First-principles data

Within HSE, TlCuMnTe<sub>2</sub> in I-4m2, #119 is found to have a calculated lowest direct bandgap of 1.25 eV.